{"formula": "Hg4STe3", "sg": "R3m", "case": "Cd substituting for Hg (site 4 of 4), 1 in 16", "xc": "r2SCAN meta-GGA", "substitution energy E_sub [eV]": -0.84}
{"formula": "TiNb3Co8", "sg": "P3m1, #156", "case": "substitutional Ta impurity at the Nb site (next to 12 Co and 4 Nb), on 1 of 9 sublattice sites", "xc": "BEEF-vdW", "remark": "doubtful: it includes the strain energy of another functional's geometry", "substitution energy E_sub [eV]": -0.14}
{"formula": "ScTiIrCo", "sg": "F-43m, #216", "case": "substitutional Nb impurity at the Ti site, on 1 of 8 sublattice sites", "xc": "SevenNet-l3i5 (machine-learned potential)", "substitution energy E_sub [eV]": 0.86}
{"formula": "Hf4ZrCu", "sg": "P4/mmm, #123", "case": "substitutional Ta impurity at the Zr site, on 1 of 4 sublattice sites", "xc": "DFT (PBEsol)", "substitution energy E_sub [eV]": 0.55}
{"formula": "Ti3IrRhIn3", "sg": "P3, #143", "case": "substitutional Co impurity at the Rh site, on 1 of 6 sublattice sites", "xc": "PET-OMat-S (machine-learned potential)", "substitution energy E_sub [eV]": 0.97}
{"formula": "La4AlSn3", "sg": "Pmm2, #25", "case": "substitutional Ge impurity at the Al site, on 1 of 4 sublattice sites", "xc": "HSE06 hybrid DFT", "remark": "doubtful: it includes the strain energy of another functional's geometry", "substitution energy E_sub [eV]": -0.78}
{"formula": "SiO2 (silicon(IV) oxide)", "sg": "P1, #1", "case": "substitutional Cd impurity at the Si site (site 2 of 4), on 1 of 8 sublattice sites", "xc": "rSCAN", "remark": "doubtful: it includes the strain energy of another functional's geometry", "substitution energy E_sub [eV]": 10.57}
{"formula": "LaIr3Pt2", "sg": "P6/mmm, #191", "case": "substitutional K impurity at the La site, on 1 of 6 sublattice sites", "xc": "r2SCAN meta-GGA", "remark": "doubtful", "substitution energy E_sub [eV]": 4.75}
{"formula": "ordered In0.6Ga0.4As0.8Sb0.2", "sg": "R3m, #160", "case": "substitutional Hg impurity at the Ga site (site 2 of 2), on 1 of 8 sublattice sites", "xc": "r2SCAN meta-GGA", "remark": "doubtful", "substitution energy E_sub [eV]": 1.11}
{"formula": "C14 HfMn2", "sg": "P6_3/mmc, #194", "case": "substitutional Zr impurity at the Hf site, on 1 of 12 sublattice sites", "xc": "PET-OMat-S (machine-learned potential)", "substitution energy E_sub [eV]": 0.21}
{"formula": "zinc blende magnesium selenide", "case": "substitutional Cd impurity at the Mg site, on 1 of 27 sublattice sites", "xc": "vdW-DF2", "substitution energy E_sub [eV]": 1.67}
{"formula": "C54 RuAl2", "case": "substitutional Os impurity at the Ru site, on 1 of 8 sublattice sites", "xc": "mBEEF", "remark": "doubtful: it includes the strain energy of another functional's geometry", "substitution energy E_sub [eV]": 0.56}